DFT results

PET-OMat-S (machine-learned potential) predicts that OsIn3 [P42/mnm] has a mean atomic volume of 23.3 Å³/atom.